Computed values

WC gives ordered Cs3AuI0.5Br1.5 (space group C2) (remark: doubtful: it includes the strain energy of another functional's geometry) an energy of mixing ΔE_mix (reference states: Cs3AuI2 and Cs3AuBr2, both in space group Immm) of 2.190 meV/atom.